First-principles data

| Formula | Space group | Case | Theory | Remark | Result |
|---|---|---|---|---|---|
| In2B2NAs3 | Amm2 | at 3 GPa | r2SCAN+D4 | doubtful | density of states within about 0.2 eV of the Fermi level 0.426 states/eV per atom |
| AgCuGa2V4 | Pm, #6 | - | HSE | - | density of states within about 0.2 eV of the Fermi level 0.345 states/eV per atom |
| Co5Pd2 | C2/m | on the lattice of Co5Ni2 | GGA-PBEsol | - | density of states within about 0.2 eV of the Fermi level 0.894 states/eV per atom; spin polarisation near the Fermi level -61.84 %; largest spin moment on one atom 1.623 μB |
| VTi<sub>3</sub>B<sub>4</sub> | Cm | +1.5% axial strain along [100] at fixed cross-section | GGA-PBEsol | - | density of states within about 0.2 eV of the Fermi level 0.486 states/eV per atom; energy relative to the unstrained cell 2.494 meV/atom; uniaxial stress, positive in tension 6.432 GPa |
| LaCr2Ga2 | I4/mmm | - | GGA-PBEsol | - | density of states within about 0.2 eV of the Fermi level 0.885 states/eV per atom; largest spin moment on one atom 2.767 μB |
| IrB | Cmcm | biaxially strained by +3% in the (010) plane, cell otherwise fixed | PBEsol+D3(BJ)+SOC | - | density of states within about 0.2 eV of the Fermi level 0.117 states/eV per atom; energy relative to the unstrained cell 36.30 meV/atom; mean in-plane stress, positive in tension 17.04 GPa |
| ZrS | P4/nmm | under biaxial strain of +1.5% in the (110) plane | vdW-DF3-opt2 | - | density of states within about 0.2 eV of the Fermi level 0.710 states/eV per atom; mean Fermi velocity 4.565 10⁵ m/s; energy relative to the unstrained cell 7.281 meV/atom; mean in-plane stress, positive in tension 4.363 GPa |
| Cu<sub>4</sub>AgRu<sub>3</sub> | Cm | - | HSE | - | density of states within about 0.2 eV of the Fermi level 0.393 states/eV per atom |
| MgScAl6 | P4/mmm | +1% biaxial strain in the (001) plane, other dimensions held | r²SCAN | - | density of states within about 0.2 eV of the Fermi level 0.382 states/eV per atom; energy relative to the unstrained cell 2.316 meV/atom; mean in-plane stress, positive in tension 2.008 GPa |
| Ga<sub>5</sub>Ru<sub>2</sub>Ba | Immm | under biaxial strain of +1% in the (001) plane | DFT-LDA | - | density of states within about 0.2 eV of the Fermi level 0.511 states/eV per atom |
| InPtAu6 | I4/mmm | - | MS0 | - | density of states within about 0.2 eV of the Fermi level 0.300 states/eV per atom |
| CuNpAsO | P4/nmm | - | rMS-RPBEl | - | density of states within about 0.2 eV of the Fermi level 1.441 states/eV per atom; spin polarisation near the Fermi level 93.74 %; largest spin moment on one atom 3.325 μB |
| SnCo<sub>7</sub> | Fm-3m | - | r²SCAN | doubtful | density of states within about 0.2 eV of the Fermi level 0.655 states/eV per atom |
| Zr<sub>2</sub>TiSe<sub>3</sub>Te<sub>3</sub> | P3m1 | same cell size and shape as HfZr<sub>2</sub>Se<sub>3</sub>Te<sub>3</sub> | rev-vdW-DF2 | - | density of states within about 0.2 eV of the Fermi level 0.424 states/eV per atom |
| MoRh6Sn | P4/mmm | - | TPSS | - | density of states within about 0.2 eV of the Fermi level 0.604 states/eV per atom |
| Ge<sub>3</sub>Si<sub>2</sub>C | Cm | under biaxial strain of +2% in the (001) plane | optB86b-vdW | - | density of states within about 0.2 eV of the Fermi level 0.076 states/eV per atom |